{"compound": "Mo substituting for Ni at the Σ11 (113)[1-10] symmetric tilt grain boundary in fluorite NiSi2", "system": "one solute atom per 0.72 nm²", "method": "RPBE", "remark": "not checked against measurements; the cut leaves faces that lie above the crystal's plain ones", "Rice-Wang change in work of separation per solute atom, solute left in its as-cleaved position (negative if embrittling) [eV]": 1.05}
{"compound": "reaction TiCl4* + Al* → TiCl3* + AlCl* on Al-terminated γ-TiAl(110) precovered with 17.5 Al per nm²", "system": "periodic surface cell of 1.37 square nanometres", "method": "rev-vdW-DF2", "remark": "this method missed its lab check on clean surfaces' barriers; the barrier may be too low, as DFT didn't follow the whole path; DFT didn't follow the whole path", "energy barrier measured from the isolated adsorbed reactants [eV]": 0.30}
{"compound": "PtAl2", "space_group": "Fm-3m", "system": "Pd on Pt's site, rich limits set by the pure elements or spontaneous vacancies, ignoring other compounds", "method": "r2SCAN", "remark": "not checked against measurements", "heat of solution of bulk palladium at the Pt-rich limit [eV]": 1.00, "heat of solution of bulk palladium at the Al-rich limit [eV]": -1.90}
{"compound": "Ge–Si oxidation by Br2(aq) in SiGe modeled as the GeH2(SiH3)-SiH3 cluster", "system": "microsolvated by 3 additional waters, 1 mol/L etchant, concerted oxidation", "method": "r2SCAN-D4/SMD//B3LYP-D4", "remark": "this method missed its lab check; the change with temperature is unreliable; ωB97M-V's barriers for Ge and SiGe are far above those from measured etch rates", "log₁₀(k_TST/s⁻¹) per bond (80 °C, [etchant] = 1 M)": 1.2}
{"compound": "OH-terminated α-cristobalite SiO2(101) with 4.9 single Si-OH groups per nm²", "system": "band of the rock of CH3 bonded to N (mixed with the antisymmetric deformation of CH3 bonded to N; the highest in wavenumber of 3 such; 3 modes per cell) at the reacting site after the step Mg-O-H* + Hf(NMe2)4 → Mg-O-Hf(NMe2)3* + HNMe2 (earlier: MgCp2 binds at O-H and loses Cp as CpH, then H2O replaces the grafted group's Cp with OH, releasing CpH), slab model with a cell area of 1.6 nm²", "method": "r2SCAN+rVV10", "remark": "such values missed their lab check in r2SCAN+rVV10; the product may have lower forms", "min. harmonic freq. in the band [cm^-1]": 1254, "ν̃_harm of the band's highest-wavenumber component [cm^-1]": 1281}
{"compound": "W(NtBu)2(NMe2)2 adsorbed on Si0.5Ge0.5(100), with OH on each dimer's Si and H on its Ge, on alternate sides of the row", "system": "not dissociated, surface concentration 0.41E14 cm-2", "method": "r2SCAN+rVV10", "remark": "one random arrangement of the alloy", "net Bader charge of the adsorbate [e]": 0.04, "vacuum energy level shift on adsorption [eV]": -0.12}
{"compound": "protonolysis reaction Si(CH3)2(OCH3)2(g) + CH3OH(g) → Si(CH3)(OCH3)3(g) + CH4(g)", "method": "ωB97X-D3(BJ)", "change in entropy from reactants to products at 298 K and 1 bar [J/(mol K)]": -19.1, "ΔZPVE from reactants to products [kJ/mol]": -1.3}
{"compound": "a-Al2O3/a-InGaZnO4 stack", "system": "Ga atom (bonded to 4 O at 1.79 to 1.88 Å; 3.1 Å from the defect's centre; 0.3 Å into the amorphous InGaZnO4 from the interface) at an O vacancy with added H (charge +3; 2.1 Å into the amorphous InGaZnO4 from the interface) in a stack", "method": "HSE06", "remark": "one small model of the interface; includes a wider rearrangement of the stack; an unsure alignment; atoms move off their sites; the passivant doesn't stay bonded at the defect", "ground-state IAO charge of Ga [e]": 1.13}
{"compound": "a-InGaZnO (In:Ga:Zn = 3:2:1)", "system": "In atom (neighbours O at 2.12, 2.14, 2.16, 2.18, 2.19 and 2.19 Å; nearest metal Ga at 2.95 Å), defect-free, melt-quenched sample 3", "method": "r2SCAN ΔSCF", "remark": "not checked against measurements; a learned potential made the glass", "In 3d XPS binding energy shift vs. the mean over In atoms in the defect-free film [eV]": -0.51}
{"compound": "alpha-AlF3", "space_group": "R-3c", "system": "Ba on Al's site", "method": "DD-RSH-CAM", "remark": "this charge state isn't settled", "distance between Ba and its nearest neighbor F in the +3 charge state [Å]": 2.33, "Δr(Ba) from the lattice site, q = +3 [Å]": 1.17, "distance between Ba and its nearest neighbor F in the +1 charge state [Å]": 2.35, "Δr(Ba) from the lattice site, q = +1 [Å]": 0.48, "distance between Ba and its nearest neighbor F in the 0 charge state [Å]": 2.32, "Δr(Ba) from the lattice site, q = 0 [Å]": 0.74}
{"compound": "the aqueous cleavage of the Si-N bond of Si(CH3)2(NH2)-NHSiH3 (a cluster model of SiCN) by HF2⁻ with NH4⁺", "system": "3 further explicit waters, etchant at 1 mol/L, its parts already together, associative path", "method": "ωB97M-V/C-PCM//B3LYP-D4", "remark": "this method missed its lab check; the change with temperature is unreliable; probably overstates the barrier, as another protonated group would leave first; ωB97M-V's Si-N barriers are far below those from measured etch rates", "common logarithm of the transition-state theory (TST) rate per bond per second with 1 molar pre-associated etchant at 80 °C": 5.2}
{"compound": "HfSiO4", "space_group": "I41/amd", "system": "La on Hf's site, charge +1, spin 1, about C1 symmetry, nucleus: O with 1 Si at 1.65 Å and 1 Hf at 2.09 Å, with the most spin, mean of 2 alike", "method": "HSE06", "remark": "the defect's images may have set the spin's place", "¹⁷O principal hyperfine coupling constant (smallest in magnitude) [MHz]": 17.5, "intermediate-magnitude principal value of the ¹⁷O hyperfine tensor [MHz]": 18.1, "¹⁷O HFC principal value A_ii (greatest in magnitude) [MHz]": -120, "core-polarization contribution to the ¹⁷O isotropic hyperfine coupling constant [MHz]": 38.8}